DFT results

Within DFT (PBEsol), Cs4SnO4 [C2/m] is found to have a conduction-band effective mass of 0.41 m₀.